Crystal  Symmetry  System  Method  Remark  Result
IGZO (InGaZnO$_4$)  P2/m  V$_{\mathrm{In}}$–Sn$_{\mathrm{In}}$ pair, Ga and Zn ordered in rows, charge -1, spin 1/2, on the In site with 6 O at a mean 2.19 Å and the In site with 6 O at a mean 2.19 Å, about C1 symmetry, nucleus: In with 6 O at 2.09 to 2.27 Å, 2.23 Å from the atom with the most spin  DD-PBE0 on HSE06 geometries  -  quadrupole coupling eQVzz/h of ¹¹⁵In 158 MHz; net spin on the atom (in its Voronoi cell) -0.005 electrons
rutile (titanium dioxide)  -  Al$_{\mathrm{Ti}}$, charge +1, spin 1, about Cs symmetry, nucleus: O with 2 Ti at 1.90 to 2.01 Å and 1 Al at 1.91 Å, 2.68 Å from the atom with the most spin  r2SCAN on HSE06 geometries  the sign means little, as η is near 1  quadrupole coupling eQVzz/h of ¹⁷O -1.64 MHz
coincidence interface of NiAl(110) with N-terminated wurtzite AlN(000-1)  -  near-coincidence 8:11 cell, rotated through 12.4°, AlN layer under 3.7% and -2.7% in-plane strain  RPBE  not checked against measurements; an idealized interface; the partner is strained, as a thick film wouldn't be; a lower structure may exist; its electronic or magnetic state is unsure  work of cleaving inside the NiAl, leaving its interfacial layer attached 2.81 J/m²
acetone adsorbed on bare NiAl(110)  -  associative (non-dissociative) adsorption at 1.08 nm⁻²  rev-vdW-DF2  the same calculation in r2SCAN+rVV10 missed its lab check  adsorption energy (negative if bound) -0.81 eV
gaseous PbCl4  -  name: lead tetrachloride  binary-encounter-Bethe (BEB) theory on Hartree-Fock orbitals with an ωB97M-V threshold  not checked against measurements; too low, as an outer core shell is left out  total electron-impact ionization cross section at 15 eV 1.48 Å²; total electron-impact ionization cross section at 20 eV 5.45 Å²; total electron-impact ionization cross section at 30 eV 10.6 Å²; total electron-impact ionization cross section at 50 eV 14.6 Å²; total electron-impact ionization cross section at 70 eV 15.2 Å²; total electron-impact ionization cross section at 100 eV 14.6 Å²
gas-phase reaction MoOCl4 + cyclo[OSiH2OSiH2OSiH2OSiH2] → MoO(OSiH2OSiH2OSiH2OSiH2Cl)Cl3  -  second reactant: a molecular model of a siloxane ring of four Si; surface modeled: silica  transition-state theory with Eckart tunneling on ωB97M-V//ωB97X-D3(BJ)  not checked against measurements  log10 of the reaction probability per collision (100 °C, high-pressure limit) -14.9; log10 of the reaction probability per collision (200 °C, high-pressure limit) -13.2; log10 of the reaction probability per collision (300 °C, high-pressure limit) -12.0; log10 of the reaction probability per collision (400 °C, high-pressure limit) -11.1
(111)-plane intrinsic stacking fault in a random Zn$_{0.5}$Cd$_{0.5}$Se solid solution with the zinc blende structure  -  no solute enrichment or depletion  HSE06 on r2SCAN geometries  the same calculation in r2SCAN missed its lab check  fault energy 3.8 mJ/m²
aluminum nitride (AlN)  -  N$_{\mathrm{i}}$–H$_{\mathrm{i}}$ pair, charge +1, spin 1/2, about C1 symmetry, nucleus: N with 1 H at 1.03 Å, 1 N at 1.34 Å and 2 Al at 1.90 to 1.93 Å, part of the defect, 1.34 Å from the atom with the most spin  r2SCAN on HSE06 geometries  in a test radical the isotropic part was over 25% off the all-electron value  isotropic ¹⁴N hyperfine coupling a 8.33 MHz; axial ¹⁴N hyperfine coupling b (A∥ = a + 2b) 11.5 MHz
SnO$_2$ (P42/mnm) with a substitutional niobium concentration of 1.7×10²¹ cm⁻³ (6.25% of the tin positions)  -  neutral dopants in a periodic supercell, undoped r2SCAN lattice parameters, without SOC  LAK on r2SCAN geometries  not checked against measurements; dopant states pin the Fermi level, so the carrier count is an estimate  mean energy of the second-lowest majority-spin Nb d level in the conduction band (above the valence band edge) 4.37 eV; bottom of the second-lowest majority-spin Nb d level in the conduction band (above the valence band edge) 4.02 eV; top of the second-lowest majority-spin Nb d level in the conduction band (above the valence band edge) 4.57 eV; filling of the second-lowest majority-spin Nb d level in the conduction band 0.0 %; share on Nb of the second-lowest majority-spin Nb d level in the conduction band 71 %
a Ge dangling bond (backed by three Ge) near the interface of HfO2 on Ge(001)  -  0.6 Å into the Ge from interface 2, the lower (001) face of Ge against HfO2  TASK  one site in one model; one charge is only metastable; the same calculation in HSE06 failed its lab check on Si and SiC  transition level above valence band of Ge (+1/0) -0.54 eV; transition level above valence band of Ge (0/-1) -0.16 eV
RuO4 adsorbed on amorphous SiO2 with 4.1 OH per nm²  -  coverage 0.69 per nm², intact  RPA@PBEsol//r2SCAN+rVV10  not checked against measurements; one small patch, and a learned potential made the glass; the surface is metastable, as it has a lower form  adsorption energy (negative if bound) -0.48 eV
gas-phase ion-pair formation e⁻ + GeMeI2 → GeI2⁻ + CH3⁺ + e⁻  -  -  B2GP-PLYP-D3(BJ)//ωB97X-D3(BJ)  not checked against measurements  thermochemical threshold energy at 0 K 9.34 eV
amorphous BN (sp²-bonded) containing one interstitial Ga atom  -  charge state +1, E$_F$ at midgap, averaged over the lowest-energy site of each cell  r2SCAN+rVV10 on r2SCAN geometries  not checked against measurements; the glass is a bond-switching model; the glass settled further in some cells  solution energy (against bulk Ga) -0.20 eV; solution energy (against a free Ga atom) -3.23 eV
amorphous Ga$_2$O$_3$  -  Ga atom (bonded to 5 O; 2.65 Å from the defect) at interstitial H (charge +1; as a hydroxyl; nearest metals Ga at 2.4 Å, Ga at 2.5 Å, Ga at 2.6 Å, Ga at 2.6 Å and Ga at 2.7 Å)  r2SCAN  such values missed their lab check; a learned potential made the glass  quadrupole coupling C_Q of ⁷¹Ga -15.7 MHz; field-gradient asymmetry η 0.33
gaseous Ru(CO)4(OH2)⁻  -  doublet, in loosely held pieces, anion of: aquatetracarbonylruthenium  ωB97X-D3(BJ)  -  Hirshfeld charge on the Ru atom 0.08 e; Hirshfeld spin population on the Ru atom 0.50
zinc blende Al0.67Sc0.33N with Gd on 2.08% of the cation sites  -  stress-free, one quasi-random Al31Sc16GdN48 cell  r2SCAN+rVV10  -  effective coordination number of Al 4.0; mean bond length of Al 1.913 Å; effective coordination number of Sc 4.0; mean bond length of Sc 2.075 Å; effective coordination number of Gd 4.0; mean bond length of Gd 2.218 Å